According to r²SCAN-D4//ωB97X-D3(BJ), the gas-phase ion-pair formation e⁻ + GaCl2(SMe) → GaCl2⁻ + SMe⁺ (rearranged) + e⁻ (remark: not checked against measurements) has a thermochemical threshold at 0 K of 8.20 eV. At the PBE0-D3(BJ)//ωB97X-D3(BJ) level, the gas-phase dissociative electron attachment e⁻ + W(CO)4(PMe3) → W(CO)3(PMe3)⁻ + CO (remark: not checked against measurements) shows a thermochemical threshold at 0 K of 0.77 eV. According to B2GP-PLYP-D3(BJ)//ωB97X-D3(BJ), the gas-phase dissociative ionization e⁻ + Te(NEt2)(OH) → Te(NEt2)⁺ + OH + 2 e⁻ (remark: not checked against measurements; a ground state's spin is unsure) has a thermochemical threshold at 0 K of 9.90 eV. According to CCSD(T)//ωB97X-D3(BJ), the BCl2(py)⁺/Cl⁻ ion pair formed from gas-phase BCl3(py) by electron impact, e⁻ + BCl3(py) → BCl2(py)⁺ + Cl⁻ + e⁻ (py: pyridine) (remark: not checked against measurements) has a thermochemical threshold at 0 K of 6.24 eV. According to ωB97M-V//ωB97X-D3(BJ), the gas-phase dissociative electron attachment e⁻ + Ru(acac)2(cod) → Ru(acac)2⁻ + cod (acac: acetylacetonato, cod: 1,5-cyclooctadiene) (remark: not checked against measurements) has a thermochemical threshold at 0 K of 1.28 eV. According to CCSD(T)//ωB97X-D3(BJ), the gas-phase dissociative ionization e⁻ + BCl3(NMe3) → BCl2(NMe3) + Cl⁺ + 2 e⁻ (remark: not checked against measurements) has a thermochemical threshold at 0 K of 17.85 eV. At the r²SCAN-D4//ωB97X-D3(BJ) level, the gas-phase ion-pair formation e⁻ + Cu(MeCp)2 → Cu(MeCp)⁺ + MeCp⁻ + e⁻ (remark: not checked against measurements) shows a thermochemical threshold at 0 K of 8.11 eV. According to B2GP-PLYP-D3(BJ)//ωB97X-D3(BJ), the gas-phase dissociative ionization e⁻ + GaMe2(iPr-amd) → GaMe(iPr-amd) + CH3⁺ + 2 e⁻ (iPr-amd: N,N'-diisopropylacetamidinato) (remark: not checked against measurements) has a thermochemical threshold at 0 K of 13.08 eV. At the PBE0-D3(BJ)//ωB97X-D3(BJ) level, electron-attachment-induced CO loss from gas-phase Cr(C6H6)(CO)2 giving Cr(C6H6)(CO)⁻ (remark: not checked against measurements; a ground state's spin is unsure) shows a thermochemical threshold at 0 K of 1.36 eV. According to PBE0-D3(BJ)//ωB97X-D3(BJ), the gas-phase ion-pair formation e⁻ + PH2(NMe2) → PH2⁻ + NMe2⁺ (rearranged) + e⁻ (remark: not checked against measurements) has a thermochemical threshold at 0 K of 7.41 eV. According to CCSD(T)//ωB97X-D3(BJ), the gas-phase dissociative electron attachment e⁻ + NiCl2(NCMe) → NiCl2⁻ + MeCN (NCMe: acetonitrile) (remark: not checked against measurements) has a thermochemical threshold at 0 K of -2.07 eV. According to B2GP-PLYP-D3(BJ)//ωB97X-D3(BJ), the electron-impact appearance of py⁺ from gaseous Pt(CO)2(py), with neutral Pt(CO)2 and 2 e⁻ as co-products (py: pyridine) (remark: not checked against measurements) has a thermochemical threshold at 0 K of 9.85 eV. At the r²SCAN-D4//ωB97X-D3(BJ) level, the gas-phase ion-pair formation e⁻ + Sc(OH)(OEt)2 → Sc(OH)(OEt)⁺ + OEt⁻ + e⁻ (remark: not checked against measurements) shows a thermochemical threshold at 0 K of 8.86 eV. At the B2GP-PLYP-D3(BJ)//ωB97X-D3(BJ) level, the gas-phase dissociative ionization e⁻ + MnCp(CO)(SMe2) → MnCp(SMe2) + CO⁺ + 2 e⁻ (remark: not checked against measurements; spin-contaminated) shows a thermochemical threshold at 0 K of 15.26 eV. At the ωB97M-V//ωB97X-D3(BJ) level, the gas-phase dissociative electron attachment e⁻ + MgCp(vinyl) → MgCp⁻ + C2H3 (remark: not checked against measurements) shows a thermochemical threshold at 0 K of 2.15 eV. At the r²SCAN-D4//ωB97X-D3(BJ) level, the gas-phase ion-pair formation e⁻ + ScH(tBu)2 → Sc(tBu)2⁺ (rearranged) + H⁻ + e⁻ (remark: not checked against measurements) shows a thermochemical threshold at 0 K of 7.22 eV. At the CCSD(T)//ωB97X-D3(BJ) level, electron-impact ion-pair formation from gas-phase ZrCl4(CO) giving ZrCl3(CO)⁺ and Cl⁻ (remark: not checked against measurements) shows a thermochemical threshold at 0 K of 8.20 eV. At the r²SCAN-D4//ωB97X-D3(BJ) level, the gas-phase dissociative electron attachment e⁻ + SiCl3(iPr-amd) → SiCl2(iPr-amd) + Cl⁻ (iPr-amd: N,N'-diisopropylacetamidinato) (remark: not checked against measurements) shows a thermochemical threshold at 0 K of 0.78 eV. At the CCSD(T)//ωB97X-D3(BJ) level, the gas-phase dissociative ionization e⁻ + Mo(NtBu)Me → Mo(NtBu)⁺ + CH3 + 2 e⁻ (remark: not checked against measurements; some of this molecule's thresholds have a large triples correction) shows a thermochemical threshold at 0 K of 8.79 eV. At the ωB97M-V//ωB97X-D3(BJ) level, the electron-impact appearance of py⁺ from gaseous YCl3(py), with neutral YCl3 and 2 e⁻ as co-products (py: pyridine) (remark: not checked against measurements) shows a thermochemical threshold at 0 K of 10.75 eV. According to PBE0-D3(BJ)//ωB97X-D3(BJ), dissociative electron attachment to gas-phase SbCl2(NiPr2) yielding Cl⁻ and SbCl(NiPr2) (remark: not checked against measurements) has a thermochemical threshold at 0 K of -0.02 eV. At the ωB97M-V//ωB97X-D3(BJ) level, the gas-phase dissociative ionization e⁻ + Si(OMe)3(Me-amd) → Si(OMe)3⁺ + Me-amd + 2 e⁻ (Me-amd: N,N'-dimethylacetamidinato) (remark: not checked against measurements) shows a thermochemical threshold at 0 K of 10.46 eV. According to CCSD(T)//ωB97X-D3(BJ), the gas-phase dissociative electron attachment e⁻ + AlCl2(OPh) → AlCl2⁻ + OPh (remark: not checked against measurements) has a thermochemical threshold at 0 K of 1.87 eV. According to r²SCAN-D4//ωB97X-D3(BJ), the gas-phase dissociative electron attachment e⁻ + PMe2(OiPr) → PMe2⁻ + OiPr (remark: not checked against measurements) has a thermochemical threshold at 0 K of 2.92 eV.